[transition-state theory on RPBE//r²SCAN+rVV10] otherwise chlorine-terminated Si(001)-2×1 surface, reaction NH3(g) → NH2* + H* (dissociative adsorption) at the two atoms of one dimer (bare Si and bare Si), 2.36 nm² supercell (remark: r2SCAN+rVV10 missed its lab check on barriers): log10 k for the surface reaction of the adsorbed reactant (k in s⁻¹, 400 °C) = 6.4, log10 k for the surface reaction of the adsorbed reactant (k in s⁻¹, 600 °C) = 7.9, log10 k for the surface reaction of the adsorbed reactant (k in s⁻¹, 800 °C) = 8.9, log10 k for the surface reaction of the adsorbed reactant (k in s⁻¹, 1000 °C) = 9.6
[transition-state theory on rev-vdW-DF2//r²SCAN+rVV10] otherwise H-passivated Ge(001)-2×1 surface, reaction Cl* + H* → HCl(g) (recombinative desorption; both atoms leave one Ge atom) with both atoms from the first of two neighbouring top atoms that aren't dimerised (GeH-Cl and SnH-H), 2.56 nm² surface cell (remark: r2SCAN+rVV10 missed its lab check on barriers): decadic logarithm of the kinetic constant for passing over the barrier, k in s⁻¹, at 300 °C = -0.2, decadic logarithm of the kinetic constant for passing over the barrier, k in s⁻¹, at 400 °C = 1.9, decadic logarithm of the kinetic constant for passing over the barrier, k in s⁻¹, at 500 °C = 3.5